Simulation summary

[DFT-r2SCAN] MnCu₆Zn₅ (space group Immm): field gradient Vzz (Mn) = 0.60 ×10²¹ V/m², field gradient's asymmetry (Mn) = 0.08, quadrupole coupling size (Mn) = 4.76 MHz, highest NQR line (Mn) = 1.43 MHz
[DFT-r2SCAN] La₂PdZn₃Al₄ (space group P4̄m2): field gradient Vzz (La) = 4.61 ×10²¹ V/m², field gradient's asymmetry (La) = 0.69, quadrupole coupling size (La) = 23.0 MHz, highest NQR line (La) = 4.67 MHz, field gradient Vzz (Pd) = -3.24 ×10²¹ V/m², field gradient's asymmetry (Pd) = 0.00
[DFT-r2SCAN] V₂FeNi (space group P4/mmm): field gradient Vzz (Ni) = 0.08 ×10²¹ V/m², field gradient's asymmetry (Ni) = 0.00, quadrupole coupling size (Ni) = 0.323 MHz, highest NQR line (Ni) = 0.161 MHz
[DFT-r2SCAN] Sc₆Ag₅Al (space group Cmmm): field gradient Vzz (Al) = 0.30 ×10²¹ V/m², field gradient's asymmetry (Al) = 0.18, quadrupole coupling size (Al) = 1.05 MHz, highest NQR line (Al) = 0.313 MHz
[r2SCAN+rVV10] Cs5AuI4 (space group I4/m): field gradient Vzz (I) = 0.90 ×10²¹ V/m², field gradient's asymmetry (I) = 0.36, quadrupole coupling size (I) = 14.9 MHz, highest NQR line (I) = 4.36 MHz
[DFT-r2SCAN] LaMg₂Ru (space group Pnma): field gradient Vzz (La) = 19.6 ×10²¹ V/m², field gradient's asymmetry (La) = 0.62, quadrupole coupling size (La) = 97.8 MHz, highest NQR line (La) = 20.1 MHz, field gradient Vzz (Mg) = 2.20 ×10²¹ V/m², field gradient's asymmetry (Mg) = 0.71
[DFT-r2SCAN] YCuAg (space group P2₁/c): field gradient Vzz (Y) = -3.42 ×10²¹ V/m², field gradient's asymmetry (Y) = 0.24, field gradient Vzz (Cu) = 4.57 ×10²¹ V/m², field gradient's asymmetry (Cu) = 0.89, quadrupole coupling size (Cu) = 24.3 MHz, highest NQR line (Cu) = 13.7 MHz
[DFT-r2SCAN] La₄MgAg₃ (space group Pmmm): field gradient Vzz (Mg) = 0.39 ×10²¹ V/m², field gradient's asymmetry (Mg) = 0.70, quadrupole coupling size (Mg) = 1.88 MHz, highest NQR line (Mg) = 0.521 MHz
[r2SCAN+rVV10] Sn₃Te (space group P4/mmm): field gradient Vzz (Te) = -3.10 ×10²¹ V/m², field gradient's asymmetry (Te) = 0.00
[DFT-r2SCAN] La₂Zn (space group Cmcm): field gradient Vzz (Zn) = 0.64 ×10²¹ V/m², field gradient's asymmetry (Zn) = 0.72, quadrupole coupling size (Zn) = 1.87 MHz, highest NQR line (Zn) = 0.519 MHz
[DFT-r2SCAN] Y2MgPt4Ga3 (space group P-4m2): field gradient Vzz (Y) = 4.53 ×10²¹ V/m², field gradient's asymmetry (Y) = 0.10, field gradient Vzz (Mg) = -0.97 ×10²¹ V/m², field gradient's asymmetry (Mg) = 0.00, quadrupole coupling size (Mg) = 4.69 MHz, highest NQR line (Mg) = 1.41 MHz
[DFT-r2SCAN] Ca2Pd5InAl2 (space group P4/mbm): field gradient Vzz (Ca) = 2.75 ×10²¹ V/m², field gradient's asymmetry (Ca) = 0.85, quadrupole coupling size (Ca) = 2.72 MHz, highest NQR line (Ca) = 0.538 MHz, field gradient Vzz (In) = 4.39 ×10²¹ V/m², field gradient's asymmetry (In) = 0.00
[DFT-r2SCAN] Ag₃(O₂)F₂ (space group C2/m): field gradient Vzz (O) = 23.3 ×10²¹ V/m², field gradient's asymmetry (O) = 0.10, quadrupole coupling size (O) = 14.4 MHz, highest NQR line (O) = 4.31 MHz, field gradient Vzz (F) = -4.78 ×10²¹ V/m², field gradient's asymmetry (F) = 0.02
[DFT-r2SCAN] Mg₄PtCu (space group I422): field gradient Vzz (Mg) = -2.34 ×10²¹ V/m², field gradient's asymmetry (Mg) = 0.46, quadrupole coupling size (Mg) = 11.2 MHz, highest NQR line (Mg) = 3.25 MHz, field gradient Vzz (Cu) = -7.68 ×10²¹ V/m², field gradient's asymmetry (Cu) = 0.00
[DFT-r2SCAN] NbV₆Sn₆ (space group P6/mmm): field gradient Vzz (Nb) = -4.48 ×10²¹ V/m², field gradient's asymmetry (Nb) = 0.33, quadrupole coupling size (Nb) = 34.7 MHz, highest NQR line (Nb) = 5.72 MHz, field gradient Vzz (V) = -6.22 ×10²¹ V/m², field gradient's asymmetry (V) = 0.64
[DFT-r2SCAN] tau-Ni₂₁Sn₂B₆: field gradient Vzz (Sn) = 0.00 ×10²¹ V/m², field gradient Vzz (B) = 0.26 ×10²¹ V/m², field gradient's asymmetry (B) = 0.00, quadrupole coupling size (B) = 0.260 MHz, highest NQR line (B) = 0.130 MHz
[DFT-r2SCAN] Ag2HgOCl2 (space group Cmc21): field gradient Vzz (Ag) = -8.64 ×10²¹ V/m², field gradient's asymmetry (Ag) = 0.31, field gradient Vzz (O) = -12.6 ×10²¹ V/m², field gradient's asymmetry (O) = 0.32, quadrupole coupling size (O) = 7.78 MHz, highest NQR line (O) = 2.29 MHz
[DFT-r2SCAN] Y₄MgIn₃ (space group I4/mmm): field gradient Vzz (Y) = 0.12 ×10²¹ V/m², field gradient's asymmetry (Y) = 0.37, field gradient Vzz (Mg) = 0.31 ×10²¹ V/m², field gradient's asymmetry (Mg) = 0.00, quadrupole coupling size (Mg) = 1.50 MHz, highest NQR line (Mg) = 0.449 MHz
[r2SCAN+rVV10] CsBaSb (space group P63/mmc): field gradient Vzz (Cs) = 9.78 ×10²¹ V/m², field gradient's asymmetry (Cs) = 0.00, quadrupole coupling size (Cs) = 0.811 MHz, highest NQR line (Cs) = 0.174 MHz, field gradient Vzz (Ba) = -5.01 ×10²¹ V/m², field gradient's asymmetry (Ba) = 0.00
[DFT-r2SCAN] SrCa₂Pd₆PtB₂ (space group R3̄m): field gradient Vzz (B) = -0.44 ×10²¹ V/m², field gradient's asymmetry (B) = 0.00, quadrupole coupling size (B) = 0.434 MHz, highest NQR line (B) = 0.217 MHz
[r2SCAN+rVV10] TaMoSe₂S₂ (space group P6̄m2): field gradient Vzz (Ta) = -15.9 ×10²¹ V/m², field gradient's asymmetry (Ta) = 0.00, quadrupole coupling size (Ta) = 1221 MHz, highest NQR line (Ta) = 262 MHz, field gradient Vzz (Mo) = -7.08 ×10²¹ V/m², field gradient's asymmetry (Mo) = 0.00
[r2SCAN+rVV10] C₁₁H₁₅ClN₄ (space group P2₁): field gradient Vzz (Cl) = 0.57 ×10²¹ V/m², field gradient's asymmetry (Cl) = 0.57, quadrupole coupling size (Cl) = 1.12 MHz, highest NQR line (Cl) = 0.588 MHz
[r2SCAN+rVV10] Ag₆MgBr₈ (space group Fm3̄m): field gradient Vzz (Ag) = 0.65 ×10²¹ V/m², field gradient's asymmetry (Ag) = 0.85, field gradient Vzz (Mg) = 0.00 ×10²¹ V/m²
[r2SCAN+U] Rb₂Sr₂NpO₆ (space group C2/m): field gradient Vzz (Rb) = -8.15 ×10²¹ V/m², field gradient's asymmetry (Rb) = 0.24, quadrupole coupling size (Rb) = 26.3 MHz, highest NQR line (Rb) = 13.3 MHz, field gradient Vzz (Sr) = 8.95 ×10²¹ V/m², field gradient's asymmetry (Sr) = 0.17
[DFT-r2SCAN] Zr₄GaC₂Bi (space group P6̄m2): field gradient Vzz (Bi) = -56.1 ×10²¹ V/m², field gradient's asymmetry (Bi) = 0.00, quadrupole coupling size (Bi) = 572 MHz, highest NQR line (Bi) = 95.4 MHz
[DFT-r2SCAN] MgPdCu₄ (space group F4̄3m): field gradient Vzz (Mg) = 0.00 ×10²¹ V/m², field gradient Vzz (Pd) = 0.00 ×10²¹ V/m², field gradient Vzz (Cu) = -3.32 ×10²¹ V/m², field gradient's asymmetry (Cu) = 0.00, quadrupole coupling size (Cu) = 17.6 MHz, highest NQR line (Cu) = 8.82 MHz
[DFT-r2SCAN] CaCoZnGa₂ (space group P4/mmm): field gradient Vzz (Ca) = 0.20 ×10²¹ V/m², field gradient's asymmetry (Ca) = 0.00, quadrupole coupling size (Ca) = 0.194 MHz, highest NQR line (Ca) = 0.042 MHz, field gradient Vzz (Co) = -1.65 ×10²¹ V/m², field gradient's asymmetry (Co) = 0.00
[DFT-r2SCAN] AmOS (space group Cmce): field gradient Vzz (O) = -0.80 ×10²¹ V/m², field gradient's asymmetry (O) = 0.06, quadrupole coupling size (O) = 0.494 MHz, highest NQR line (O) = 0.148 MHz, field gradient Vzz (S) = 24.6 ×10²¹ V/m², field gradient's asymmetry (S) = 0.00
[DFT-r2SCAN] SrCu₂Zn₅ (space group Immm): field gradient Vzz (Sr) = 4.80 ×10²¹ V/m², field gradient's asymmetry (Sr) = 0.37, quadrupole coupling size (Sr) = 35.4 MHz, highest NQR line (Sr) = 5.84 MHz, field gradient Vzz (Cu) = 0.58 ×10²¹ V/m², field gradient's asymmetry (Cu) = 0.48
[DFT-r2SCAN] Ir₂Zn₆Ga (space group C2/m): field gradient Vzz (Ga) = 13.1 ×10²¹ V/m², field gradient's asymmetry (Ga) = 0.40, quadrupole coupling size (Ga) = 54.1 MHz, highest NQR line (Ga) = 27.7 MHz
[DFT-r2SCAN] Tl₂Zn(SO₄)₂·6H₂O (space group P2₁/c): field gradient Vzz (Tl) = -3.65 ×10²¹ V/m², field gradient's asymmetry (Tl) = 0.56, field gradient Vzz (Zn) = -3.06 ×10²¹ V/m², field gradient's asymmetry (Zn) = 0.60, quadrupole coupling size (Zn) = 9.03 MHz, highest NQR line (Zn) = 2.55 MHz
[r2SCAN+U] MnGaF₅·2H₂O (space group Imma): field gradient Vzz (Mn) = -3.05 ×10²¹ V/m², field gradient's asymmetry (Mn) = 0.57, quadrupole coupling size (Mn) = 24.3 MHz, highest NQR line (Mn) = 6.91 MHz, field gradient Vzz (Ga) = 4.49 ×10²¹ V/m², field gradient's asymmetry (Ga) = 0.09